Computed values

Y$_4$BSeS$_2$ (Cmmm) by HISS => N(E) within ~0.4 eV of E$_F$ 0.219 states/eV per atom
MnAg$_3$F$_7$ (Cm) by LDA (remark: doubtful: it includes the strain energy of another functional's geometry) => formation energy -1.71 eV per atom